Computed values

1. TiSnS4, free-standing 2D crystal, using the ZrSnS4 cell parameters: HSE06 electron affinity 6.15 eV
2. WSSe, sheet, +2% uniaxial strain along a shortest lattice vector: vdW-DF-C09 electron affinity 3.82 eV
3. Sn3S4Se2, free-standing 2D crystal: HSE06@PBE electron affinity 4.93 eV
4. SnPt2SSe5, free-standing 2D crystal, uniaxial ΔL/L_0 = -0.5% along the in-plane direction orthogonal to a shortest lattice vector: PBEsol (remark: doubtful: the k-points may have missed a band edge, or a crossing of bands) electron affinity 4.58 eV
5. Sb, sheet: r2SCAN (remark: doubtful: it relaxed to a cell whose proportions differ from the given one's by over 8%) electron affinity 3.70 eV
6. CdPb5O6, sheet, -0.5% uniaxial strain in its plane, at right angles to a shortest lattice vector: revPBE electron affinity 1.81 eV
7. WS2, sheet: PBEsol electron affinity 3.78 eV
8. SbAsSe2Te, free-standing 2D crystal: PBEsol (remark: doubtful) electron affinity 4.75 eV